Simulation summary

compound & system & functional & remark & ⁷¹Ga quadrupole coupling constant (C_Q) [MHz] \\
\hline
non-crystalline InGaZnO4 formed by cooling at 3 kelvin per picosecond & Ga atom (bonded to 4 O; to 5 O without the defect; 2.70 Å from the defect) at an O vacancy (charge +2; the missing O was bonded to 1 In, 1 Ga and 2 Zn; nearest metals Zn at 1.8 Å, Zn at 1.8 Å, Ga at 2.7 Å, In at 3.0 Å and Zn at 3.0 Å) & LAK on r²SCAN geometries & such values missed their lab check; a learned potential made the glass; includes a lasting rearrangement of the glass & 16.2 \\